## Au3Co3Fe (#160)
MS-B86bl results
remark: doubtful: it includes the strain energy of another functional's geometry
formation energy: 0.2 eV/atom

## CaGe2S3 (#164)
DFT-r2SCAN results
elastic constant C13: 44.46 GPa
elastic constant C33: 113.8 GPa
elastic constant C44: 59.72 GPa
Poisson's ratio (Hill average): 0.220
longitudinal speed of sound in a polycrystal: 5.858 km/s
transverse speed of sound in a polycrystal: 3.511 km/s

## Ni2Mo3W3 (#99), shear strain of +4.5% between the [001] and [110] directions
MACE-MPA-0 (machine-learned potential) results
energy relative to the unstrained cell: 8.705 meV/atom
shear stress: 4.273 GPa

## NiLa2O4 (#139), under uniaxial strain of +4.5% in the [001] direction, other dimensions fixed
DFT-PBEsol results
remark: not the ground state; doubtful
uniaxial stress, positive in tension: 9.530 GPa